Computed values

Calculations on a Zn atom (bonded to 4 O and 1 H; to 4 O without the defect; 2.12 Å from the defect) at interstitial H (charge -1; as H on metal; nearest metals Zn at 1.8 Å, In at 2.0 Å, Zn at 2.1 Å, Ga at 3.1 Å and Ga at 3.4 Å) in a-InGaZnO$_4$ model prepared by cooling at 3 K/ps with DFT (r2SCAN) (remark: not checked against measurements; a learned potential made the glass; usually not the lowest form at this charge; includes a lasting rearrangement of the glass; without the cell's charged background, about 0.2 eV higher per unit of positive charge; with the core hole its sign may differ) yield an initial-state chemical shift of the Zn 1s binding energy from its mean in the defect-free film of 0.19 eV and a change in the atom's initial-state Zn 1s binding energy on introducing the defect of -0.12 eV.

With DFT (r2SCAN), we obtain for a Zn atom (bonded to 4 O; 3.79 Å from the defect) at an O vacancy (charge 0; the missing O was bonded to 2 Ga and 1 Zn; nearest metals Ga at 1.6 Å, Ga at 1.6 Å, Zn at 2.4 Å, Zn at 3.2 Å and Zn at 3.6 Å) in amorphous indium gallium zinc oxide with an atomic ratio of In:Ga:Zn = 1:1:2 (remark: not checked against measurements; a learned potential made the glass; with the core hole its sign may differ) an initial-state chemical shift of the Zn 1s binding energy from its mean in the defect-free film of -0.53 eV and a change in the atom's initial-state Zn 1s binding energy on introducing the defect of 0.07 eV.

Calculations on a Zn atom (bonded to 4 O; 3.40 Å from the defect) at an O vacancy holding one H (charge +1; as H on metal; the missing O was bonded to 1 In, 1 Ga and 2 Zn; nearest metals Ga at 1.9 Å, Zn at 2.0 Å, In at 2.5 Å, Zn at 2.6 Å and Zn at 3.3 Å) in amorphous indium gallium zinc oxide with an atomic ratio of In:Ga:Zn = 1:1:4 with DFT (r2SCAN) (remark: not checked against measurements; a learned potential made the glass; without the cell's charged background, about 0.2 eV higher per unit of positive charge; with the core hole its sign may differ) yield an initial-state chemical shift of the Zn 1s binding energy from its mean in the defect-free film of 0.06 eV and a change in the atom's initial-state Zn 1s binding energy on introducing the defect of 0.05 eV.